DFT results

Task: estimate the r²SCAN result for Ga_Co in L12 TiCo3 [No. 221] (substitution level 1/24) (remark: doubtful: the cells may differ in a second way, such as a distortion that only some of them made, so their differences needn't come from the stated change).
Answer: DOS within ~0.4 eV of EF 0.692 states/eV per atom, spin polarization around the Fermi energy -80.23 %, net spin magnetisation per cell 19.2 Bohr magnetons and highest spin magnetic moment among all atomic sites 1.765 Bohr magnetons

Task: estimate the LDA result for Y3NpH8 [No. 221] (remark: not the ground state).
Answer: DOS within ~0.4 eV of EF 0.631 states/eV per atom, spin polarization around the Fermi energy 59.90 %, arithmetic mean of the Voigt and Reuss shear moduli 50.13 GPa, isotropic Young's modulus in the Voigt–Reuss–Hill (VRH) scheme 127.3 GPa, highest spin magnetic moment among all atomic sites 2.917 Bohr magnetons and enthalpy of mixing ΔH_mix from the Fm-3m end members NpH2 and YH2 6.880 meV atom⁻¹

Task: estimate the r2SCAN+D3(BJ) result for a neutral B interstitial in Rh8Pd [I4/mmm] (27-atom cell).
Answer: DOS within ~0.4 eV of EF 1.366 states/eV per atom

Task: estimate the r2SCAN+rVV10 result for MgV5Ru6 [No. 71].
Answer: DOS within ~0.4 eV of EF 1.058 states/eV per atom

Q: What does HSE06 give for EuCa2Pb4 [Immm]?
A: The DOS within ~0.4 eV of EF is 0.399 states/eV per atom, the spin polarization around the Fermi energy is 3.81 % and the highest spin magnetic moment among all atomic sites is 7.038 Bohr magnetons.

Task: estimate the LDA result for Ti5V3Al2N6 [No. 156].
Answer: DOS within ~0.4 eV of EF 0.533 states/eV per atom

Task: estimate the MS1 result for Y_Ta (site 2 of 2) in TaSe3 [No. 11] (substitution level 1/8).
Answer: DOS within ~0.4 eV of EF 0.160 states/eV per atom

Q: What does r²SCAN give for O_N in Zr3TiN [No. 166] (substitution level 1/7)?
A: The DOS within ~0.4 eV of EF is 0.875 states/eV per atom.

Task: estimate the r2SCAN+rVV10 result for Si_Ga (10-fold site) in ScFeGa3 [No. 221] (substitution level 1/18).
Answer: DOS within ~0.4 eV of EF 0.434 states/eV per atom, spin polarization around the Fermi energy -17.01 %, net spin magnetisation per cell 5.781 Bohr magnetons and highest spin magnetic moment among all atomic sites 1.294 Bohr magnetons

Q: What does SCAN+rVV10 give for Ti_Ta (site 2 of 2) in HfTaNbC3 [No. 99] (substitution level 1/8)?
A: The DOS within ~0.4 eV of EF is 0.285 states/eV per atom.

Q: What does PBEsol give for U2Ir2In [No. 127]?
A: The DOS within ~0.4 eV of EF is 2.257 states/eV per atom, the spin polarization around the Fermi energy is 23.43 % and the highest spin magnetic moment among all atomic sites is 0.445 Bohr magnetons.

Task: estimate the AM05+SOC result for Ni5Ag3 [Cmmm].
Answer: DOS within ~0.4 eV of EF 1.507 states/eV per atom, highest spin magnetic moment among all atomic sites 0.467 Bohr magnetons and magnitude of the largest atomic orbital magnetic moment 0.053 Bohr magnetons

Task: estimate the PBEsol result for Zr_Ti in TiNi2ZnAl4 [No. 139] (substitution level 1/4) (remark: doubtful: it relaxed to a cell whose proportions differ from the given one's by over 8%).
Answer: DOS within ~0.4 eV of EF 0.420 states/eV per atom

Task: estimate the r2SCAN+SOC result for Ga_Y^0 (next to 3 Ga and 4 Pt) in Y4PtGa3 [No. 1] (supercell of 32 atoms).
Answer: DOS within ~0.4 eV of EF 0.651 states/eV per atom

Q: What does PBEsol give for V_Ti^0 in TiFeNiAl [No. 216] (supercell of 32 atoms)?
A: The DOS within ~0.4 eV of EF is 0.696 states/eV per atom, the spin polarization around the Fermi energy is 2.95 %, the net spin magnetisation per cell is 1.293 Bohr magnetons and the highest spin magnetic moment among all atomic sites is 0.225 Bohr magnetons.

Task: estimate the HSE06 result for Hg_Zn in ZnSn2 [No. 225] (substitution level 1/8) (remark: doubtful).
Answer: DOS within ~0.4 eV of EF 0.285 states/eV per atom